Simulation summary

Compound & Space group & Method & Bulk modulus [GPa] \\
\hline
Tb$_5$S$_7$ & C2/m & r²SCAN+rVV10 & 87 \\
Y$_3$SbTe$_2$ & Immm & r²SCAN+rVV10 & 66 \\
Sr$_4$V$_4$O$_{11}$ & C2/m & DFT (r2SCAN) & 125 \\
Ir$_3$Te$_2$Se$_6$ & R-3 & DFT (r2SCAN) & 85 \\
Mn$_2$Fe$_7$ & P-3m1 & DFT (r2SCAN) & 140 \\
Bi$_3$AsTe$_6$ & R3m & r²SCAN+rVV10 & 30 \\
Ca$_2$BN & C2/m & DFT (r2SCAN) & 44 \\
MgNbPd$_6$ & Fm-3m & DFT (r2SCAN) & 184 \\
Sc$_2$Fe$_3$Si & P6$_3$/mmc & DFT (r2SCAN) & 126 \\
Rh$_4$GeAs$_3$ & Pm & DFT (r2SCAN) & 176 \\
Pd$_4$Cu & I4/m & DFT (r2SCAN) & 180 \\
ReTe$_2$ & P-1 & r²SCAN+rVV10 & 44 \\
Nb13In3 & Fm-3 & DFT (r2SCAN) & 165 \\
BaThN$_2$ & P6$_3$/mmc & DFT-PBEsol & 115 \\
CaSc$_2$O$_4$ & Cmcm & DFT (r2SCAN) & 162 \\
Zn$_4$TeSe$_2$S & I-42m & r²SCAN+rVV10 & 66 \\
AcSiSe3 & P21/c & DFT (r2SCAN) & 41 \\
Na$_6$GaGe$_2$ & R-3m & r²SCAN+rVV10 & 21 \\
Fe$_3$InSn$_2$ & P6/mmm & DFT (r2SCAN) & 98 \\
Sc3Ru2Au & P4/mmm & DFT (r2SCAN) & 139 \\
HfRuGe & P-62m & DFT (r2SCAN) & 203 \\
HfZrC$_2$ & P4/mmm & DFT (r2SCAN) & 238 \\
AgIn2PS2 & I-4m2 & r²SCAN+rVV10 & 65 \\
ZrTi$_2$C & Cmmm & DFT (r2SCAN) & 132 \\
Ir4Si5 & P21/m & DFT (r2SCAN) & 218 \\
YCo4Ge6 & I-42m & DFT (r2SCAN) & 144 \\
Ca$_2$Mn(OH)$_6$ & P2$_1$/c & r²SCAN+U & 52 \\
CaBi$_3$O$_6$ & R-3 & DFT (r2SCAN) & 85 \\
thiospinel NiCo$_2$S$_4$ & - & DFT (r2SCAN) & 135 \\
Hf$_4$N$_3$ & C2/m & DFT (r2SCAN) & 232 \\
Zr$_2$PdSb$_3$ & P-4m2 & DFT (r2SCAN) & 106 \\
Mo$_2$Te$_3$Se & P3m1 & r²SCAN+rVV10 & 42 \\